DFT (LDA) predicts that the (110) surface of tetragonal LaC2 [I4/mmm] (11.2 Å film) has a WF of 2.75 eV.
PBE+D3(BJ) gives HfTi2ZrS8 [P2/m, No. 10] a V/N of 19.9 Å³/atom.
DFT-PBEsol predicts that a freestanding sheet of In2Ga2SeS3 (remark: doubtful) has an E_vac − E_VBM of 6.17 eV.
DFT-HSE06 predicts that a neutral Be antisite on the Zn site in BeZnS2 [P3m1, No. 156] (36-atom supercell at -3% (0001) epitaxial strain) has a calculated largest energy gap near the Fermi level of 4.213 eV and a calculated E_gap (HOMO-LUMO) of 4.213 eV.
RPBE gives the rubidium bromide (1 1 0) surface [Pm-3m, No. 221] (11.2 Å thick film) an electron affinity χ of 1.25 eV.
revTPSS gives CsRbCu2Hf2N4 [I-42m, No. 121] (remark: doubtful: it includes the strain energy of another functional's geometry) a mixing energy relative to RbCuHfN2 and CsCuHfN2 in the P-4m2 structure of 2.264 meV/atom.
DFT-r2SCAN predicts that TlIn3S4 [I-42m, No. 121] has a harmonic average of the effective mass of holes over crystal directions of 0.477 m_e.
DFT-PBE predicts that the (001) surface of W2MoSi4Ge2 [C2] (13.4 Å film) has a surface energy per unit area of 1.47 J/m^2.
PBEsol+D3(BJ) gives a freestanding sheet of indium(III) telluride [R-3m, No. 166] (thickness of 2 layers) a calculated VBM–CBM gap of 0.00 eV. Experiment gives bulk In2Te3 (sphalerite, high-temperature, F-43m) a band gap of 1.0 eV (298 K, approximate).
PET-OMat-S (machine-learned potential) gives a neutral missing S atom (next to 1 Al) in RbAlHf2S5O [Cm, No. 8] (30-atom supercell, elemental reference states) a ΔEf of 3.10 eV.
DFT-PBE predicts that Mg4Sn2SiGeN8 [P1, No. 1] has a harmonic average of the effective mass of holes over crystal directions of 0.749 m_e.
optB88-vdW predicts that a neutral N vacancy in HfZrCN [R3m] (28-atom cell) has an average DOS within approximately ±0.4 eV of the Fermi level of 0.235 states/eV per atom.
DFT-PBEsol predicts that a neutral H self-interstitial in lutetium dihydride [I4/mmm, No. 139] ((001) biaxial strain ε = -2%, 24-atom cell, H-rich limit) has a ΔEf of -0.36 eV.
DFT (LDA) gives a sheet of CuSb2GaSe5 [P3m1] (2 layers) an average DOS within approximately ±0.2 eV of the Fermi level of 0.199 states/eV per atom.
DFT-PBEsol gives a neutral missing Au atom in PtAu [P4/mmm, No. 123] (supercell of 32 atoms) an average outward displacement of the defect's nearest neighbors of -0.057 Å and a maximum change in position of a host atom of 0.091 Å.
PET-OMat-S (machine-learned potential) predicts that Mg2SeS [P4/mmm, No. 123] has a highest zone-center phonon frequency of the computed cell of 252.4 cm^-1 and a mixing energy relative to MgS and MgSe in the Fm-3m structure of 22.70 meV/atom.
DFT-PBEsol gives monteponite (cadmium oxide) an average DOS within approximately ±0.4 eV of the Fermi level of 0.047 states/eV per atom.
DFT-PBE predicts that the (0 0 1) surface plane of low cristobalite (silica) (8.8 Å thick film) has an electron affinity χ of 4.56 eV. As measured, SiO2 (phase not stated) has an electron affinity of 0.9 eV.
SevenNet-0 (machine-learned potential) gives the cubic Mo4GaS8 (0 0 1) surface (14.5 Å thick film) a surface energy per unit area of 0.34 J/m^2.
DFT-PBE predicts that Na2GeS3 [Cmc21, No. 36] has a harmonic average of the effective mass of holes over crystal directions of 1.405 m_e.
DFT-r2SCAN predicts that the KCoMnAs2 (1 0 0) surface [I-4m2, No. 119] (7.6 Å thick film) (remark: doubtful) has an average DOS within approximately ±0.2 eV of the Fermi level of 0.340 states/eV per atom, a spin polarization near the Fermi level of 31.39 % and a largest local spin magnetic moment μ_spin of 3.473 Bohr magnetons.
DFT-PBEsol gives a Fe substitutional on Ru in Ru2ZnSi [P4/mmm, No. 123] (dopant: Fe, 25%) (remark: doubtful: the cell, or its vacuum, may be too small for this result) a mean dopant-site bond length (CN = 13) of 2.646 Å.
DFT-PBEsol gives the SnSeS (1 1 0) surface [Imma, No. 74] (5.3 Å thick film) a mean nearest-neighbor separation of 2.519 Å, a height difference between the highest and lowest nuclei in the film of 3.192 Å and a minimum nearest-neighbour distance of 2.465 Å.
PET-OMat-S+D3(BJ) (machine-learned potential) predicts that HfZrSe4 [P2/m, No. 10] has a V/N of 24.3 Å³/atom.
DFT-PBEsol gives the calcium iodide (0 0 1) surface [Pnnm, No. 58] (4.5 Å thick film) an electron affinity χ of 2.65 eV.
DFT-r2SCAN predicts that Si substituting for B (next to 3 As and 1 Sb) in GaB2AsSb2 [P3m1] (1 in 8) has a substitution energy E_sub of -0.31 eV.
DFT-PBEsol predicts that the (11-20) surface of SrMgCuSb2 [P3m1] (8.9 Å film) has a mean nearest-neighbor separation of 2.751 Å, a height difference between the highest and lowest nuclei in the film of 7.218 Å and a minimum nearest-neighbour distance of 2.608 Å.
DFT (LDA) predicts that an I substitutional on S in Pd2Se3S [P21, No. 4] (sublattice concentration 1/4) (remark: doubtful: it includes the strain energy of another functional's geometry) has a substitution energy E_sub of 0.48 eV.
DFT (LDA) predicts that LaNi2Ge2 [I4/mmm, No. 139] (remark: doubtful: it includes the strain energy of another functional's geometry) has a heat of formation of -0.74 eV per atom.
PBE+SOC predicts that the (001) surface of rock-salt HfC [Fm-3m] (4.7 Å film) has a WF of 2.99 eV. As measured, HfC (Fm-3m) has a work function of 3.47 eV (298 K).
MACE-MPA-0 (machine-learned potential) gives HfZrTi2O8 [Pm, No. 6] (remark: doubtful) a V/N of 19.3 Å³/atom.
PBE+D3(BJ) predicts that a freestanding sheet of nickel phosphorus trisulfide [C2/m, No. 12] (1-layer slab) (remark: not the ground state) has an average DOS within approximately ±0.2 eV of the Fermi level of 0.248 states/eV per atom, a spin polarization near the Fermi level of -5.77 % and a largest local spin magnetic moment μ_spin of 1.209 Bohr magnetons.